Formula & Space group & Case & Method & Surface energy [J/m2] \\
\hline
WZnN$_{2}$ (10$\bar{1}$0) surface & No. 186 & terminated by WZnN2 over WZnN2 & r²SCAN & 2.60 \\